PBEsol run on Mg2CdZnO4 [I-42m], (100) surface, 11.8 Å film finished: surface energy = 2.38 J/m²